First-principles data

With GGA-PBEsol, we obtain for orthorhombic ordered Na$_{1.5}$Li$_{0.5}$CrO$_{4}$ [Amm2] a formation enthalpy of -1.99 eV atom⁻¹.
With GGA-PBEsol, we obtain for the (110) surface of tetragonal PdAu intermetallic [P4/nmm] (8.1 Å slab) a near-Fermi-level density of states (DOS, window half-width ≈ 0.2 eV) of 1.032 states/eV per atom.